* Sr3In2Ge [Cmcm]: r²SCAN bulk elastic modulus 33 GPa
* CaYNi [Cmcm, #63]: r²SCAN bulk elastic modulus 38 GPa
* BaAlGe [P-6m2]: r²SCAN bulk elastic modulus 48 GPa
* Y2Ga7 [P-3m1]: r²SCAN bulk elastic modulus 79 GPa